Computed values

crystal, symmetry, functional, remark, result
Cs3Na3CdBr8, R-3m, r2SCAN+rVV10, -, heat of formation -1.71 eV atom⁻¹
cubic PtNdRa₂O₆, Fm-3m, r²SCAN, 4f levels left out, computed energy gap Eg in the insulating spin channel 2.87 eV